{"compound": "Zn3BeO4", "space_group": "I-42m, tetragonal", "system": "light: 220, lifetime: 1, gap: HSE06, bands: semilocal", "method": "a photovoltaic cell's simulation (drift-diffusion, with HSE06's gap and AMSET on r2SCAN's bands)", "monochromatic cell efficiency η at 220 nm [%]": 47.2, "Voc (220 nm laser) [V]": 2.90, "short-circuit current per unit incident power under 220 nm laser illumination [mA/W]": 177, "FF (laser, λ = 220 nm) [%]": 92}